Computed values

orthorhombic Sr₃As₄ (space group Fdd2, No. 43) was studied in r2SCAN with spin–orbit coupling, where its SOC-corrected r2SCAN band gap equals 0.83 eV.
Within r²SCAN, orthorhombic Ac₂TiN₃H (space group Immm, No. 71) is found to have a N 2p orbital occupancy per atom of 4.0, a N 2p-band center vs. VBM (occupied states) of -1.94 eV, a H 1s orbital occupancy per atom of 1.1 and a H 1s-band center vs. VBM (occupied states) of -5.13 eV.
Within r²SCAN, monoclinic gadolinium pyrosilicate (space group P2₁/c, No. 14) is found to have a maximum sphere-projected spin moment of 6.86 μB and a stabilization energy of the best altermagnetic state over the best competing magnetic state of -0.8 meV per magnetic atom.
monoclinic K₂WO₃S (space group C2/m, No. 12) was studied in r²SCAN (remark: elastically unstable), where its elastic constant C46 equals -4.3 GPa.